When MnFe7 (Pmmm) is calculated with r²SCAN, the formation energy from the elements is 0.07 eV atom⁻¹.
We ran r²SCAN on Th2Tl3 (P4/m) and found that its compression modulus is 66 GPa.
We ran r²SCAN on ThMn6Ga2Sn4 (P6/mmm) and found that its shear modulus μ is 54 GPa and its elastic modulus is 131 GPa.
We ran r²SCAN on a (041) slab of ZrTi2N (Cmmm) and found that its surface energy σ is 2.26 J/m^2.